DFT results

With PBEsol on rescaled r2SCAN geometries, we obtain for a substrate-free layer, 1.76 nm thick, parallel to the (111) plane of Rh in #225 (8 atomic planes, ordered array of 8 N adatoms per nm² on the upper surface, at 300 K, current flow in the [10-1] direction) (remark: not checked against measurements; functionals differ widely on its moments) a ballistic conductance per width of 35.1 G₀/nm, a ballistic conductance per cross-sectional area of 1.56 ×10¹⁵ S/m², a ratio to the bulk's ballistic conductance per area of 0.671 and a ratio to the bulk's conductivity (at the same constant relaxation time) of 0.439.